DFT results

ordered Cd0.25Zn0.75O (Cm), (100) plane strained biaxially by -1% | PBE+D3 | hole mass (harmonic mean over directions): 0.255 m_e
WMo4S10 (Cm) | PET-OMat-S+D3(BJ) (machine-learned potential) (remark: without LO-TO splitting) | highest zone-center phonon frequency: 450 cm-1
ordered PtSn0.5Si0.5 (Pmn2_1), (001) plane strained biaxially by +2% | PBE | density of states within about 0.2 eV of the Fermi level: 0.301 states/eV per atom
anatase-type ZrO2 | GW (G₀W₀@PBEsol) | calculated band gap: 5.7 eV; vs lab value: ZrO2 (phase not stated): band gap = 5.8 eV